First-principles data

With PBE, we obtain for LaLu2NbO7 (Cmcm) a density of 7.848 g/cm³, a mean distance to the nearest neighbour of 2.085 Å, a lattice constant a of 10.52 Å, a lattice constant b of 7.407 Å, a lattice constant c of 7.534 Å and a mean distance from the Lu site to its 7 nearest neighbours of 2.331 Å.